DFT results

According to r2SCAN+rVV10, a-Si26.7Ca9.8Al4.5O37.2N21.8 (remark: a learned potential made the glass) has a mass density ρm of 2.874 g cm⁻³, an elastic modulus (E) of 124.261 GPa, a ⟨CN_cation⟩ of 4.634, an average bond distance of 1.965 angstrom and a formation energy of -2.378 eV/atom.
According to r2SCAN+rVV10, a-GeSbSe (atomic ratio Ge:Sb:Se = 24:38:38) (remark: a learned potential made the glass) has a mass density ρm of 5.320 g cm⁻³, an elastic modulus (E) of 28.833 GPa, an average coordination number of 2.953, an average bond distance of 2.632 angstrom and a formation energy of -0.054 eV/atom.
According to r2SCAN+rVV10, a-Sn24.5W4.5Ge2.9O68.2 (remark: a learned potential made the glass) has a mass density ρm of 6.363 g cm⁻³, an elastic modulus (E) of 103.000 GPa, a ⟨CN_cation⟩ of 5.674, an average bond distance of 2.019 angstrom and a formation energy of -1.797 eV/atom.
At the r2SCAN+rVV10 level, a-Al16.1Ca13.9B13.5O52.5N3.9 (remark: a learned potential made the glass) shows a mass density ρm of 2.721 g cm⁻³, an elastic modulus (E) of 80.624 GPa, a ⟨CN_cation⟩ of 4.500, an average bond distance of 1.980 angstrom and a formation energy of -2.944 eV/atom.
At the r2SCAN+rVV10 level, a-Sn12.7In12Hf10.6O64.7 (remark: a learned potential made the glass) shows a mass density ρm of 7.480 g cm⁻³, an elastic modulus (E) of 126.486 GPa, a ⟨CN_cation⟩ of 5.981, an average bond distance of 2.108 angstrom and a formation energy of -2.378 eV/atom.
At the a learned potential level, a-Si22.4Y14.9O53.9N8.8 shows a ρ_mass of 3.631 g cm⁻³, an atomic number density ρ0 of 74.383 atoms/nm³ and a ⟨CN_cation⟩ of 5.012.
At the r2SCAN+rVV10 level, a-GeTeSe (atomic ratio Ge:Te:Se = 37:8:55) (remark: a learned potential made the glass) shows a mass density ρm of 4.505 g cm⁻³, an elastic modulus (E) of 20.805 GPa, an average coordination number of 2.727, an average bond distance of 2.428 angstrom and a formation energy of -0.157 eV/atom.
At the r2SCAN+rVV10 level, a-Zn20Ga9.2Sn6W4.8O60.1 (remark: a learned potential made the glass) shows a mass density ρm of 6.032 g cm⁻³, an elastic modulus (E) of 95.412 GPa, a ⟨CN_cation⟩ of 4.744, an average bond distance of 1.968 angstrom and a formation energy of -1.838 eV/atom.